GW (G0W0 from HSE06) predicts that AgHg2GaSe2S2 (Fmm2) has a calculated band gap of 0.89 eV.